Simulation summary

Calculations on the (101) face of tetragonal Ag4PdCa5 [P4/mmm, #123] (7.1 Å slab) with HISS yield a workfunction of 3.25 eV.
Calculations on an O_N center in antiferroelectric potassium cyanide (substituted fraction x = 1/8) with GGA-PBEsol yield a net spin magnetisation per cell of 1 Bohr magnetons and a max. atomic spin moment ms of 0.172 Bohr magnetons.
Calculations on the (010) face of orthorhombic yttrium sesquitelluride (Y2Te3) [Fddd, #70] (12.1 Å slab) with AM05 yield an EA of 4.03 eV.
Calculations on orthorhombic selenium(IV) oxide (SeO2) [Pmc21, #26] with r2SCAN+D3(BJ) yield a median optical transition energy E_med of 7.240 eV.
Calculations on chalcopyrite copper indium ditelluride with DD-r2SCANH yield a calculated widest band gap in the vicinity of the Fermi level of 0.894 eV and a calculated occupied-unoccupied gap of 0.894 eV. In the lab, it shows a band gap of 0.95 eV (chalcopyrite, 298 K).
Calculations on Pt substituting for Ru in MgLa4Ru [F-43m] (1 in 4) with BEEF-vdW (remark: doubtful: it includes the strain energy of another functional's geometry) yield a substitution energy E_sub of -1.57 eV.
With HSEsol, we obtain for the (100) face of tetragonal americium(III) oxychloride (AmOCl) [P4/nmm, #129] (9.9 Å slab) (remark: doubtful: it includes the strain energy of another functional's geometry) a γ_surf of 0.83 J/m2.
Calculations on the (010) surface of Ti7Rh [Immm] (11.2 Å film) with HSE yield a calculated bandgap energy of 0.00 eV.
Calculations on the (101) surface of Sr2PdIn2Sn4 [I4/mmm] (5.7 Å film) with HSE yield a N(E) within ~0.2 eV of EF of 0.318 states/eV per atom.
With r2SCAN+SOC, we obtain for a V_Si^{×} center (site 4 of 6) in orthorhombic Ge3Si6C [Imm2, #44] (supercell size: 50 atoms) (remark: doubtful: the average over energy may be far from the value at the Fermi level itself, and can even change the other way) a N(E) within ~0.4 eV of EF of 0.060 states/eV per atom.
With r2SCAN-L, we obtain for tetragonal NiCuO2 [I4122, #98] a N(E) within ~0.4 eV of EF of 0.537 states/eV per atom.
Calculations on a Nb_Fe^{×} center in tetragonal FeNb4P [P4/mcc, #124] (supercell size: 24 atoms) with AM05 yield a N(E) within ~0.4 eV of EF of 1.024 states/eV per atom.